First-principles data

Formula & System & Method & Minimum Ir–Ir bond length [Å] & Largest bond length d(Ir–Ir) [Å] & d(Ir–Cl_ads) [Å] \\
\hline
bare Ir(111) & surface Ir atom (bonded to 9 Ir, and to Cl of the adsorbate; 0.1 Å above the adsorbate-free surface's top heavy atom; one of 2 alike) beside intact adsorbed WCl5, coverage 0.98 per nm² & r2SCAN+rVV10 & 2.68 & 2.77 & 2.40 \\